* Ge-I, Liᵢ, under the most favorable growth conditions for the defect: r2SCAN with HSE06 band edges formation energy with the Fermi level at midgap 0.68 eV
* CaAs₂O₆ (space group P3̄1m, No. 162), Caᵢ, under the most favorable growth conditions for the defect: r2SCAN with HSE06 band edges (remark: further charges may be stable) formation energy with the Fermi level at midgap 3.18 eV
* Zn2MoO4(TeO3) (space group P21), Mo on Te's site, in the growth that favours it most: r2SCAN with HSE06 band edges formation energy with the Fermi level at midgap 1.82 eV
* CuAlTeS (space group Cc), Cu vacancy, in the growth that favours it most: r2SCAN with HSE06 band edges formation energy with the Fermi level at midgap -0.32 eV